First-principles data

## cubic NbV4Rh [F-43m, cubic]
v2-sregTM results
calculated electronic band gap: 0.00 eV

## In3Al2Sb3As2 [Cm], +2% biaxial strain in the (001) plane
MACE-MPA-0 (machine-learned potential) results
atomic volume: 31.1 Å^3/atom